Computed values

DFT-HSE06 run on triclinic Sr2RuC18H18Br4Cl2 (space group P-1, no. 2) finished: calculated E_gap with SO coupling = 2.42 eV